Simulation summary

formula, space group, case, functional, remark, result
BeKP, P-6m2, -, PET-MAD-S 1.6 (machine-learned potential), -, bulk modulus 50 GPa
SrScRu2Ge2, P4mm, -, DFT (PBEsol), -, bulk modulus 65 GPa
Ge4Sn, R3m, -, GFN1-xTB (tight binding), -, volume 25.9 Å³/atom
BInN5Sc3, Imm2, -, DFT-LDA, doubtful: it includes the strain energy of another functional's geometry, energy of formation -1.05 eV/atom
NiPRh, F-43m, in the CuNiP lattice, rSCAN, -, computed band gap 0.00 eV
InLuO8V2, I-4m2, -, DFT (r2SCAN), -, volume 12.5 Å³/atom
Mo5Ta, P2/m, uniaxial [100] strain of +1%, hybrid DFT (HSE06), -, volume 15.8 Å³/atom
Li2S2ScSe2Tl, P1, uniaxial [010] strain of -0.75%, DFT (r2SCAN), without LO-TO splitting, top optical phonon 356 cm-1
CaClCsS, R3m, in the CaTlSCl lattice, DD-PBE0, -, computed band gap 5.02 eV
Nb2RuCu, P4/mmm, -, hybrid DFT (HSE06), -, lowest optical phonon at the zone centre (negative if imaginary) 133.2 cm⁻¹
BaAg2GaSn, Imm2, -, DFT (PBEsol), -, "density of states within about 0.2 eV of the Fermi level 0.500 states/eV per atom; shear modulus (Hill average) 19.94 GPa; Young's modulus (Hill average) 53.54 GPa; Drude plasma energy (mean over directions) 4.305 eV; resistivity times mean free path, ρλ (mean over directions) 18.34 10⁻¹⁶ Ω m²; Poisson's ratio (Hill average) 0.343"
BaSrHfNbO6, F-43m, -, DFT (r2SCAN), -, density of states within about 0.2 eV of the Fermi level 0.231 states/eV per atom
Ga2Ge2O7, C2/m, -, SevenNet-0 (machine-learned potential), -, bulk modulus 152 GPa
Bi2Mg2Sr, Fmmm, -, optB88-vdW, doubtful: the gap is so narrow that the bands may be crossed or inverted, computed band gap 0.09 eV
inverse perovskite InNSc3, -, uniaxial [110] strain of -3.6%, hybrid DFT (HSE06), -, "density of states within about 0.2 eV of the Fermi level 0.390 states/eV per atom; energy relative to the unstrained cell 16.96 meV/atom; uniaxial stress, positive in tension -8.839 GPa"
K2Sb2SSe3, P1, -, DD-PBE0, -, computed band gap 2.35 eV